At the scalar-relativistic MP2 level, an isolated system of one neutral zirconium atom and one neutral xenon atom (lowest state identified, atoms colliding head-on, vs. initial relative kinetic energy) (remark: not checked against measurements) shows a turning-point distance for a collision energy of 1 eV of 2.555 Å, a turning-point distance for a collision energy of 3 eV of 2.257 Å, a turning-point distance for a collision energy of 10 eV of 1.922 Å, a turning-point distance for a collision energy of 30 eV of 1.615 Å, a turning-point distance for a collision energy of 100 eV of 1.277 Å and a turning-point distance for a collision energy of 300 eV of 0.978 Å.